First-principles data

Crystal	Symmetry	Functional	B_0 [GPa]
BeHg3S4	No. 215	r2SCAN meta-GGA	67